First-principles data

triclinic Cu$_{2}$WO$_{4}$ [P-1, No. 2]; r2SCAN meta-GGA; electron mass (at 9° from a) 2.8 m_e; electron mass (at 9° from c) 4.4 m_e; electron mass (at 8° from the normal to the ac plane) 10 m_e
monoclinic ZnFe$_{2}$F$_{6}$ [P2$_{1}$/c, No. 14]; r²SCAN+U; electron mass (at 7° from a) 0.50 m_e; electron mass (at 7° from the normal to the ab plane) 0.54 m_e; electron mass (along b) 0.58 m_e